Simulation summary

| Crystal | System | Method | Remark | Mean hop length along the easiest endless path [Å] |
|---|---|---|---|---|
| additional B atom in a-TaN | averaged over cells | r2SCAN on a learned potential's geometries | a learned potential made the glass | 1.2 |